First-principles data

We ran r²SCAN+rVV10 on Na4SmTm3Te8 (R-3m, #166) and found that its VB1–VB2 splitting is 0.00 eV.

When C16H18ClNO3 (P-1) is calculated with r²SCAN+rVV10, the VB1–VB2 splitting is 0.08 eV.